Calculated properties

## Ta(NMe2)5 adsorbed on fluorinated wurtzite ZnO(10-10), with 11.9 F per nm², coverage 0.50 per nm², intact
rev-vdW-DF2//r2SCAN+rVV10 results
remark: not checked against measurements; the gap nearly closes, so it's sensitive to the cell and method; the surface is metastable, as it has a lower form; a bond of the surface opens
adsorption energy (negative if bound): -1.91 eV

## SiH<sub>4</sub> on Si-terminated tetragonal WSi<sub>2</sub>(112) with 6.4 preadsorbed Br atoms per nm², 1.24 nm² of surface per periodic cell
optB88-vdW//rev-vdW-DF2 results
remark: the same calculation in rev-vdW-DF2 missed its lab check on clean surfaces; the surface itself rearranges; the layer has a lower arrangement that the search missed
adsorption energy (negative if bound): -0.30 eV
change in adsorption energy from the clean surface (positive if weaker): -0.02 eV

## SiH<sub>3</sub>Cl on CH<sub>2</sub>CHCH<sub>2</sub>-precovered (2.9 nm⁻²) Ni-terminated δ-Ni<sub>2</sub>Si(100), b<a<c, 1.05 nm² of surface per periodic cell
optB88-vdW//rev-vdW-DF2 results
remark: the same calculation in rev-vdW-DF2 missed its lab check on clean surfaces; the layer rearranges into a higher form than its reference, and a lower one may exist
adsorption energy (negative if bound): -1.08 eV

## Rh(acetylacetonate)(CO)<sub>2</sub> adsorbate on the Rh(100) slab, acac: acetylacetonate
RPBE//rev-vdW-DF2 results
remark: the same calculation in rev-vdW-DF2 missed its lab check
adsorption energy (negative if bound): -1.32 eV
formation energy (against Rh(s), CH4(g), H2O(g) and H2(g)): 9.08 eV

## ZnEt2 adsorbed on GaAs(110), with one OH on each top Ga and one H on each top As, adsorbed as the whole molecule, 0.74 per square nanometre
r2SCAN+rVV10 results
remark: not checked against measurements; the surface is metastable, as it has a lower form
adsorption energy (negative if bound): -0.87 eV

## Ni(Me-amd)2 adsorbed on Al/Ni-terminated NiAl(110) precovered with 4.9 CN per nm², 1.64 nm² cell, Me-amd: N,N'-dimethylacetamidinate
RPBE//rev-vdW-DF2 results
remark: the same calculation in rev-vdW-DF2 missed its lab check on clean surfaces
adsorption energy (negative if bound): -0.74 eV
change in adsorption energy from the clean surface (positive if weaker): 0.24 eV

## HCOOH adsorbed on Mo(110) already carrying 5.3 I adatoms per square nanometre, 1.12 nm² of surface per periodic cell
RPBE//rev-vdW-DF2 results
remark: the same calculation in rev-vdW-DF2 missed its lab check on clean surfaces
adsorption energy (negative if bound): 0.47 eV
change in adsorption energy from the clean surface (positive if weaker): 1.14 eV

## NO adsorbate on the Ir(111) slab with a pre-existing adlayer of 1.9 Cp rings/nm², 1.61 nm² of surface per periodic cell
rev-vdW-DF2 results
remark: this method missed its lab check on clean surfaces; the layer has a lower arrangement that the search missed
adsorption energy (negative if bound): -2.30 eV

## Si-terminated IrSi(011) (axes b < a < c) precovered with 8.9 I per nm² with one more adsorbed I atom, 1.57 nm² of surface per periodic cell
RPBE//rev-vdW-DF2 results
remark: the same calculation in rev-vdW-DF2 missed its lab check on clean surfaces; the layer rearranges into a higher form than its reference, and a lower one may exist
adsorption energy (negative if bound): -0.05 eV
change in adsorption energy from the clean surface (positive if weaker): 2.10 eV

## Hf(NMe2)4 adsorbed on diamond(111), with one H on each top C atom, adsorbed as the whole molecule, 1.14 per square nanometre
RPBE-D3//r2SCAN+rVV10 results
remark: not checked against measurements
adsorption energy (negative if bound): -0.71 eV

## CF4 adsorbed on bare bixbyite Y2O3(111), coverage 0.52 per nm², intact
rev-vdW-DF2//r2SCAN+rVV10 results
remark: not checked against measurements
adsorption energy (negative if bound): -0.28 eV

## CH3CH2I adsorbed on Ru(0001) precovered with 2.9 CH2CHCH2 per nm², 1.02 nm² cell
r2SCAN+rVV10//rev-vdW-DF2 results
remark: the same calculation in rev-vdW-DF2 missed its lab check on clean surfaces
adsorption energy (negative if bound): -1.33 eV
change in adsorption energy from the clean surface (positive if weaker): 0.31 eV

## single I atom bound to the Co/Si-terminated CoSi(100) slab already carrying 13.7 extra Si adatoms per nm², 1.17 nm² of surface per periodic cell
r2SCAN+rVV10//rev-vdW-DF2 results
remark: the same calculation in rev-vdW-DF2 missed its lab check on clean surfaces; the slab's lower magnetic state isn't used
adsorption energy (negative if bound): -2.67 eV
change in adsorption energy from the clean surface (positive if weaker): 0.11 eV

## Al(CH<sub>3</sub>)<sub>2</sub>Cl on Al/Ir-terminated IrAl(110) with 2.9 preadsorbed CH<sub>2</sub>CHCH<sub>2</sub> per nm², 1.02 nm² of surface per periodic cell
RPBE//rev-vdW-DF2 results
remark: the same calculation in rev-vdW-DF2 missed its lab check on clean surfaces
adsorption energy (negative if bound): -0.13 eV
change in adsorption energy from the clean surface (positive if weaker): 0.74 eV

## SiHMe3 adsorbed on Si0.5Ge0.5(100), with OH on each dimer's Si and H on its Ge, on alternate sides of the row, coverage 0.82 per nm², intact
ωB97M-V//r2SCAN+rVV10 results
remark: not checked against measurements; one random arrangement of the alloy; at best metastable, as a reacted form is lower in r2SCAN+rVV10
adsorption energy (negative if bound): -0.45 eV

## adsorbed N on the H-saturated Ge(111) surface, one H per surface Ge atom, adsorbate loading of 0.80 per nm²
RPBE-D3//r2SCAN+rVV10 results
remark: not checked against measurements; at best metastable, as a reacted form is lower in r2SCAN+rVV10; a bond of the surface opens
adsorption energy (negative if bound): -2.57 eV
adsorption energy (against half a free N2 molecule): 2.49 eV

## CoCl<sub>2</sub> on Al/Co-terminated CoAl(110) with 3.3 preadsorbed CH<sub>3</sub>CH(CH<sub>2</sub>)CH<sub>3</sub> per nm², 0.91 nm² of surface per periodic cell
optB88-vdW//rev-vdW-DF2 results
remark: the same calculation in rev-vdW-DF2 missed its lab check on clean surfaces
adsorption energy (negative if bound): -3.02 eV

## TaI<sub>5</sub> adsorbed on Cl-precovered (7.9 nm⁻²) Si-terminated TaSi<sub>2</sub>(10-12), 1.53 nm² of surface per periodic cell
RPBE//rev-vdW-DF2 results
remark: the same calculation in rev-vdW-DF2 missed its lab check on clean surfaces; the surface itself rearranges; the layer rearranges into a lower form than its reference; an adsorbed state may be short-lived; may include a further rebuilding of the surface
adsorption energy (negative if bound): 0.41 eV

## adsorbed SiH<sub>3</sub>Cl on a bare monoclinic HfO<sub>2</sub> (-111) surface, adsorbed as the whole molecule, 0.76 per square nanometre
r2SCAN+rVV10 results
remark: not checked against measurements; partly dissociated, with a bond stretched by over 18%; at best metastable, as a reacted form is lower in r2SCAN+rVV10
adsorption energy (negative if bound): -1.75 eV

## SiH3CH3 adsorbed on Ni/Si-terminated NiSi(111) precovered with 8.6 CO per nm², 1.16 nm² cell
rev-vdW-DF2 results
remark: this method missed its lab check on clean surfaces; the surface itself rearranges
adsorption energy (negative if bound): -0.35 eV
change in adsorption energy from the clean surface (positive if weaker): 0.03 eV

## H<sub>2</sub> adsorbed on C-precovered (10.0 nm⁻²) Al-terminated Al<sub>3</sub>Ta(110), 1.4 nm² of surface per periodic cell
optB88-vdW//rev-vdW-DF2 results
remark: the same calculation in rev-vdW-DF2 missed its lab check on clean surfaces; the surface itself rearranges; the layer rearranges into a lower form than its reference; may include a further rebuilding of the surface
adsorption energy (negative if bound): -0.06 eV
change in adsorption energy from the clean surface (positive if weaker): 0.01 eV

## HCOOH adsorbed on bare Ti(0001), coverage 0.84 per nm², intact
rev-vdW-DF2 results
remark: the same calculation in r2SCAN+rVV10 missed its lab check; the program warned about an electronic state; at best metastable, as a reacted form is lower in r2SCAN+rVV10
adsorption energy (negative if bound): -3.01 eV

## Si<sub>2</sub>Cl<sub>6</sub> on PtSi(011) (axes b < a < c), Si termination, precovered with 5.1 F per nm², 1.58 nm² of surface per periodic cell
optB88-vdW//rev-vdW-DF2 results
remark: the same calculation in rev-vdW-DF2 missed its lab check on clean surfaces
adsorption energy (negative if bound): -0.60 eV
change in adsorption energy from the clean surface (positive if weaker): 0.07 eV

## adsorbed atomic Cl on Si-terminated Mo<sub>3</sub>Si(110) precovered with 5.9 × 10¹⁴ I atoms/cm², 1.35 nm² of surface per periodic cell
optB88-vdW//rev-vdW-DF2 results
remark: the same calculation in rev-vdW-DF2 missed its lab check on clean surfaces
adsorption energy (negative if bound): -2.44 eV
change in adsorption energy from the clean surface (positive if weaker): 0.88 eV